Simulation summary

Q: What does transition-state theory on r2SCAN+rVV10 (no better than guessing on published processes) give for the initial uptake of HfCl4 after the inhibitor trimethoxy(propyl)silane (100 Pa; a full layer wherever it stays) on bare Cu(111) versus hydroxylated monoclinic ZrO2(-111), with 4.5 bridging OH per nm² (under 10 Pa of precursor) (remark: this method missed its lab check on sticking probabilities; first steps on ideal surfaces, not a film's selectivity; the limits are for a further step that takes 1 s or no time; this approach missed its lab check on selectivity; uptake on ZrO2 may be too low)?
A: The lower limit of log10 of the uptake rate on Cu(111) over that on ZrO2 (150 °C) is 10.0, the lower limit of log10 of the uptake rate on Cu(111) over that on ZrO2 (250 °C) is 6.0, the lower limit of log10 of the uptake rate on Cu(111) over that on ZrO2 (350 °C) is 3.3, the upper limit of log10 of the uptake rate on Cu(111) over that on ZrO2 (150 °C) is 13.0, the upper limit of log10 of the uptake rate on Cu(111) over that on ZrO2 (250 °C) is 11.5 and the upper limit of log10 of the uptake rate on Cu(111) over that on ZrO2 (350 °C) is 10.5.